bare Ru(0001) surface, band of the symmetric Ru-O stretch of O bonded to three Ru (one mode per cell) at the reacting site after the step OMe* → O* + CH3* (earlier: OMe is adsorbed alone), 1.0 nm² supercell by rev-vdW-DF2 (remark: the product may have lower forms) → average length of the bonds undergoing the stretching vibration 2.000 Å
step IrF6* + H* → IrF5* + HF* on Ir(211) with a preadsorbed H coverage of 5.5 nm⁻², 1.09 nm² surface supercell by RPBE//rev-vdW-DF2 (remark: only an estimate, as no saddle converged) → E_TS − E_IS, with the reactants adsorbed separately as the initial state 0.99 eV
hydroxylated (0001) surface of α-Al2O3 with a bridging OH density of 15.3 nm⁻², N atom (in C10H24N3W; bonded to 2 C and W) of the adsorbed product of the step O-H* + W(NtBu)2(NMe2)2 → O-W(NtBu)2(NMe2)* + HNMe2, adsorbate coverage of 0.73 per nm² by PBEsol ΔSCF on r2SCAN+rVV10 geometries (remark: its lab check passed, but had no case like this; the product may have lower forms) → BE(N 1s) relative to E_vac of the surface prior to adsorption (single-line experimental calibration) 401.81 eV
SiO2(101) (α-cristobalite, 4.9 single silanols/nm²), reaction O-Sn(NMe2)3* + H2S → O-Sn(NMe2)2(SH)* + HNMe2 (co-reactant's ligand exchange; following O-H* + Sn(NMe2)4 → O-Sn(NMe2)3* + HNMe2; the grafted Sn is bonded to one O of the surface), 1.63 nm² surface cell by HSE06-D3(BJ)//r2SCAN+rVV10 → theoretical gap between the highest occupied and lowest unoccupied levels of the unreacted thin slab (surface states included) 4.55 eV, ε_HOMO of the starting slab relative to the vacuum level -5.78 eV, vacuum-aligned lowest empty level of the slab before the surface reaction -1.24 eV, theoretical thin-slab band gap including surface states after the reaction and removal of any gaseous product 4.66 eV, top of the slab's occupied states referenced to vacuum after the step once any gaseous product has left -6.47 eV, E_LUMO − E_vac of the slab after reaction, with any gaseous byproduct removed -1.81 eV
H loss from Si3H8* to give SiH3SiH2SiH2* and H* on the Si-terminated (110) facet of Mo3Si already carrying 8.9 Cl adatoms per nm², 1.35 nm² surface supercell by optB88-vdW//rev-vdW-DF2 (remark: the same calculation in rev-vdW-DF2 missed its lab check on clean surfaces' barriers; the barrier may be too high, as the path starts above the reactants' lowest state; the saddle has no imaginary mode on a rigid slab; the layer rearranges into a higher form than its reference, and a lower one may exist; the barrier may be too low, as DFT didn't follow the whole path; it binds differently on the clean surface) → ΔE_a,app (covered − clean), with gas-phase reference states 3.02 eV
trinickel silicide (Pm-3m, No. 221), Ge diffusion via vacancies, from substitutional Ge on the Ni sublattice plus an Ni vacancy, the most stable pair having Ge on an Si site by r2SCAN (remark: not checked against measurements; the host rearranges differently round the pair and the lone vacancy) → solute–vacancy binding enthalpy at 0 K (positive when the pair is bound) 0.37 eV
system of one He atom and an unsupported 1H-MoTe2 monolayer with one vacant Te site in its upper face by RPBE-D3(0) on r2SCAN+rVV10 geometries (remark: r2SCAN+rVV10 missed its lab check on the few such cases measured) → physisorption energy on the upper side, negative if bound -0.037 eV
silicon carbide (P6_3mc, No. 186), vanadium on the silicon sublattice at the Si core of a vacancy-type Frank partial, 4H polytype, b = 1/4[0001], u = ⟨11-20⟩, stacking-fault plane (0001), lowest-energy core model found, linear defect density 1 per 12.3 Å by r2SCAN (remark: not checked against measurements) → +1/0 charge-state transition energy at the dislocation core, referenced to the bulk valence band edge 0.88 eV, 0/-1 charge-state transition energy at the dislocation core, referenced to the bulk valence band edge 1.60 eV, Fermi level above the bulk VBM at which the defect in the bulk changes between charge states +1 and 0 0.98 eV, Fermi level above the bulk VBM at which the defect in the bulk changes between charge states 0 and -1 1.76 eV
glassy Al2SiO5, one H2O molecule, at one cell's bottleneck, in a ring of 5 Al, 3 Si and 8 O atoms, centred 1.45 Å from the nearest atom of the undisturbed glass, closest contact H to O 1.65 Å, at the transition state by r2SCAN+rVV10 (remark: a learned potential made the glass; bonds of the glass change; for the intact gas, which may also react with the glass; one of the path's saddles is unconfirmed, so the barrier may be too low; a lower path may be missing) → harmonic wavenumber ν̃ of the highest-frequency guest mode in a rigid glass matrix 3280 1/cm, 2nd highest harmonic normal-mode frequency of the gas species with the glass network fixed 3160 1/cm, guest harm. vib. freq. (3rd highest, glass fixed) 1620 1/cm, 4th largest harmonic wavenumber of the guest species with the host immobilized 950 1/cm, 5th largest harmonic wavenumber of the guest species with the host immobilized 840 1/cm, 6th largest harmonic wavenumber of the guest species with the host immobilized 630 1/cm
amorphous Si3N4 with 4.3 NH2 and 4.3 NH per nm², etch step (*N)2(*NH)SiF + HF(g) + H2O(g) → (*N)(*NH)SiF2 + *NH + H2O(g) (HF breaking the Si-N back bond (to *N), with H2O as the proton's relay), at the Si that starts bonded to F at 1.61, N at 1.70, N at 1.78 and N at 1.82 Å, whose 1.78 Å bond breaks, 1.16 nm² cell by HSE06-D3(BJ)//r2SCAN+rVV10 (remark: not checked against measurements; one patch of a glass that a learned potential made; one site of one small amorphous model; the surface is metastable, as it has a lower form) → combined adsorption energy E_ads of both molecules in the pre-reaction complex (negative if favourable) -1.60 eV
amorphous Ga-Zn-O with Ga:Zn = 5:1, Ga atom (bonded to 4 O at 1.80 to 1.94 Å), quenched structure 8, no defects by HSE06 on r2SCAN geometries (remark: such values missed their lab check; a learned potential made the glass) → nuclear quadrupole coupling constant C_Q of ⁷¹Ga 18.1 MHz
bare Mo(110), surface Mo atom (bonded to 10 Mo, and to Si of the adsorbate; level with the adsorbate-free surface's top heavy atom; one of 2 alike) beside reacted SiH3Cl (split into SiH2 (on Mo), H (on Mo) and Cl (on Mo)), coverage 0.89 per nm² by r2SCAN ΔSCF on r2SCAN+rVV10 geometries (remark: its lab check passed, but had no case like this; other products may be lower) → BE(Mo 3d5/2) relative to the Fermi edge with single-line experimental calibration 227.64 eV, ΔBE(Mo 3d5/2) vs. the substrate peak -0.25 eV, ΔBE_initial(Mo 3d5/2) vs. substrate peak -0.21 eV, final-state relaxation term in BE(Mo 3d5/2) − BE(substrate Mo 3d5/2) -0.04 eV
amorphous HfO2 with a surface fluorine density of 6.7 nm⁻², Cl atom (bonded to Ta; one of 3 alike) of intact adsorbed TaCl5, adsorbate coverage of 0.84 per nm² by r2SCAN on r2SCAN+rVV10 geometries (remark: one small patch, and a learned potential made the glass; the surface is metastable, as it has a lower form) → atoms-in-molecules (AIM) charge on Cl in the ground state -0.43 e, q_Bader(Cl) with the core hole (hole charge included) 0.14 e, screening electrons gained by the adsorbate with the core hole (Bader count, which overstates charge transfer) 0.14, initial-state Cl 2p3/2 CLS range over like atoms (max − min) 0.26 eV
amorphous Ga-Zn oxide (Ga:Zn = 1:2), Zn atom (bonded to 3 O and 1 H; to 4 O without the defect; 1.82 Å from the defect) at an O vacancy holding one H (charge +1; as H on metal; the missing O was bonded to 2 Ga and 1 Zn; nearest metals Zn at 1.9 Å, Ga at 2.0 Å, Ga at 2.4 Å, Zn at 3.2 Å and Ga at 3.3 Å) by r2SCAN (remark: such values missed their lab check; a learned potential made the glass) → C_Q(⁶⁷Zn) -25.4 MHz, quadrupole asymmetry parameter η 0.42
2×1-reconstructed Si(001) surface with its top layer of Ge, otherwise clean, reaction SbH* → Sb* + H* (decomposition of an adsorbed fragment; the group's H moves to a surface Ge atom that is two bonds from its site) bridging the two atoms of one dimer (Ge and Ge), 2.36 nm² surface cell by transition-state theory on HSE06-D3(BJ)//r2SCAN+rVV10 (remark: r2SCAN+rVV10 missed its lab check on barriers; a spin crossing wasn't calculated; the path was followed in a higher electronic state) → decimal log of the per-second rate constant for surmounting the reaction barrier at 400 °C 6.8, decimal log of the per-second rate constant for surmounting the reaction barrier at 600 °C 8.2, decimal log of the per-second rate constant for surmounting the reaction barrier at 800 °C 9.1, decimal log of the per-second rate constant for surmounting the reaction barrier at 1000 °C 9.7
Sr:Hf0.25Zr0.75O2 in the antipolar Pbca phase, 3.12 cation% Sr, with compensating V_O on 1.56% of O sites, fully relaxed Zr24Hf7SrO63 supercell, one special quasi-random structure by r2SCAN (remark: not checked against measurements) → theoretical band gap (counting any defect levels) 4.34 eV
atomic F on the N-terminated ε-TaN(10-11) surface, F coverage 1.2 atoms/nm², lowest-energy site by rev-vdW-DF2 → z(F) − z(top atoms of clean surface) 1.31 Å, shortest F–Ta distance 1.91 Å, QTAIM charge of F -0.67 e
gaseous SnF3(OH), name: trifluoro(hydroxo)tin by G0W0@ωB97X-D3(BJ)//ωB97X-D3(BJ) (remark: not checked against measurements) → ionisation energy of occupied level 2, counted from the highest, degenerate levels grouped 14.2 eV, ionisation energy of occupied level 3, counted from the highest, degenerate levels grouped 15.5 eV, ionisation energy of occupied level 4, counted from the highest, degenerate levels grouped 16.0 eV, ionisation energy of occupied level 5, counted from the highest, degenerate levels grouped 16.7 eV, ionisation energy of occupied level 6, counted from the highest, degenerate levels grouped 17.9 eV, ionisation energy of occupied level 7, counted from the highest, degenerate levels grouped 19.6 eV
bare GaN(10-10), Al atom (in C4H10AlO; bonded to O and C, and to 2 N and Ga of the surface) of reacted AlMe2(OiPr) (split into C4H10AlO (on Ga and N) and CH3 (on Ga)), coverage 1.01 per nm² by r2SCAN on r2SCAN+rVV10 geometries (remark: other products may be lower) → atoms-in-molecules (AIM) charge on Al in the ground state 2.37 e, q_Bader(Al) with the core hole (hole charge included) 2.51 e, screening electrons gained by the adsorbate with the core hole (Bader count, which overstates charge transfer) 0.45
third transition state in the aqueous cleavage of the Si-O bond of Si(NH2)(OH)2-OSiH3 (a cluster model of silicon oxynitride) by two HF, 3 further explicit waters, etchant at 1 mol/L, its parts already together, associative path; at this point: 3 H transfers by B3LYP-D4/C-PCM → distance between the central Si and the leaving O 1.831 Å, magnitude of the imaginary frequency ν‡ 478 1/cm
cubic boron nitride, H–O defect pair (H_i–O_N), charge +1, spin 1/2, about C3v symmetry, nucleus: B with 1 H at 1.22 Å and 3 N at 1.51 Å, 1.22 Å from the atom with the most spin by HSE06 (remark: this charge is never the stable one; in a test radical the isotropic part was over 25% off the all-electron value) → a_iso(¹¹B) 65.2 MHz, ¹¹B anisotropic hyperfine constant b (A∥ = a + 2b) 41.1 MHz
initially bare InP(110), after adsorbing 4.1 O per nm², removal of one surface atom as PO(g), 1.47 nm² cell by rev-vdW-DF2//r2SCAN+rVV10 (remark: not checked against measurements; a rebuilt layer, which a real surface needn't reach; an upper bound) → removal energy of the most easily removed site found, with surface species providing any ligands 4.38 eV
AlN (P63mc), cleavage through a sheet of Ca on Al sites in the (10-10) plane, wurtzite structure, 1.62 Ca per nm² or 1 per 4 primitive cells of the plane, neutral cell, cut between atomic planes 1.79 Å apart, with Al and N outermost on both sides by r2SCAN (remark: not checked against measurements; may depend on the slab's thickness) → relaxed ΔW_sep per Ca atom (bulk-to-surface E_seg, negative if embrittling) -3.60 eV, relative change in relaxed work of separation with respect to the pure crystal -19.3 %, Griffith work of fracture after relaxation (both fracture surfaces together) 3.91 J m⁻²
non-crystalline In2O3, O atom (bonded to 4 In; 3.05 Å from the defect) at interstitial H (charge +1; as a hydroxyl; nearest metals In at 2.4 Å, In at 2.7 Å, In at 2.8 Å, In at 2.9 Å and In at 3.7 Å) by r2SCAN (remark: such values missed their lab check; a learned potential made the glass) → nuclear quadrupole coupling constant C_Q of ¹⁷O -4.07 MHz, quadrupole asymmetry parameter η 0.53